DFT results

Within DFT (r2SCAN), tetragonal Mn3SbN (No. 115) is found to have a root-mean-square band velocity at E_F of 4.20 10⁵ m/s and a squared plasma energy (ħω_p)² of the majority spin channel less that of the minority channel of 0.0 eV².

hexagonal TiMoB4 (No. 191) was studied in DFT (r2SCAN), where its root-mean-square band velocity at E_F equals 6.11 10⁵ m/s.

Within DFT (r2SCAN), cubic LiMn3N (No. 221) is found to have a root-mean-square band velocity at E_F of 2.33 10⁵ m/s and a squared plasma energy (ħω_p)² of the majority spin channel less that of the minority channel of 0.0 eV².

Within DFT (r2SCAN), orthorhombic Ca3Ga5 (No. 63) is found to have a root-mean-square band velocity at E_F of 5.43 10⁵ m/s and an ω_p,mid/ω_p,min of 1.2.

rhombohedral BiNi3Se6 (No. 148) was studied in DFT (r2SCAN), where its root-mean-square band velocity at E_F equals 1.73 10⁵ m/s and its ω_p,mid/ω_p,min equals 2.0.

Within DFT (r2SCAN), tetragonal Nb2MoO3 (No. 123) is found to have a root-mean-square band velocity at E_F of 5.45 10⁵ m/s.

Within DFT (r2SCAN), florenskyite (TiFeP) is found to have a root-mean-square band velocity at E_F of 2.03 10⁵ m/s and a squared plasma energy (ħω_p)² of the majority spin channel less that of the minority channel of 0.0 eV².

Mo5Ge3 (I4/mcm) was studied in DFT (r2SCAN), where its root-mean-square band velocity at E_F equals 3.27 10⁵ m/s.

Within DFT (r2SCAN), tetragonal YPd2Si2 (No. 139) is found to have a root-mean-square band velocity at E_F of 6.99 10⁵ m/s.

monoclinic NiBi6Br (No. 8) was studied in r2SCAN+rVV10, where its root-mean-square band velocity at E_F equals 4.88 10⁵ m/s, its min. plasma freq. over all directions equals 0.94 eV, its ρ_0λ equals 49.4 10⁻¹⁶ Ω m², its resistivity × electron MFP, best axis equals 19.7 10⁻¹⁶ Ω m², its product of bulk resistivity and mean free path along the least favourable axis equals 244.7 10⁻¹⁶ Ω m² and its highest plasma frequency ω_p in any direction equals 3.59 eV.

Within DFT (r2SCAN), hexagonal ScAuGe (No. 187) is found to have a root-mean-square band velocity at E_F of 3.67 10⁵ m/s.

Within DFT (r2SCAN), hexagonal ordered Ta0.5Nb0.5B2 (No. 191) is found to have a root-mean-square band velocity at E_F of 9.24 10⁵ m/s.

Within DFT (r2SCAN), HfNbB4 (Immm) is found to have a root-mean-square band velocity at E_F of 8.21 10⁵ m/s.

tetragonal MnFe2As (No. 123) was studied in DFT (r2SCAN), where its root-mean-square band velocity at E_F equals 4.52 10⁵ m/s and its squared plasma energy (ħω_p)² of the majority spin channel less that of the minority channel equals 14.2 eV².

Within DFT (r2SCAN), CsPt3Pb4 (R-3m) is found to have a root-mean-square band velocity at E_F of 4.89 10⁵ m/s and an ω_p,mid/ω_p,min of 3.8.

Pt2Cu7Al7 (C2/m) was studied in DFT (r2SCAN), where its root-mean-square band velocity at E_F equals 7.00 10⁵ m/s.

tetragonal MnFeIr4 (No. 123) was studied in DFT (r2SCAN), where its root-mean-square band velocity at E_F equals 4.04 10⁵ m/s.

Within DFT (r2SCAN), half-Heusler TiFeSb is found to have a root-mean-square band velocity at E_F of 4.15 10⁵ m/s and a squared plasma energy (ħω_p)² of the majority spin channel less that of the minority channel of -9.2 eV².

Within DFT (r2SCAN), cubic LiAu2Al (No. 225) is found to have a root-mean-square band velocity at E_F of 13.77 10⁵ m/s.

MgIrP (Pmc21) was studied in DFT (r2SCAN), where its root-mean-square band velocity at E_F equals 4.56 10⁵ m/s.

hexagonal SrAg4Cd (No. 187) was studied in DFT (r2SCAN), where its root-mean-square band velocity at E_F equals 8.94 10⁵ m/s.

hexagonal SnW3O9 (No. 191) was studied in DFT (r2SCAN), where its root-mean-square band velocity at E_F equals 8.42 10⁵ m/s.

Within DFT (r2SCAN), VAl3 (I4/mmm) is found to have a root-mean-square band velocity at E_F of 2.99 10⁵ m/s.

Within DFT (r2SCAN), monoclinic Cu3Zr5Te12 (No. 10) is found to have a root-mean-square band velocity at E_F of 3.18 10⁵ m/s.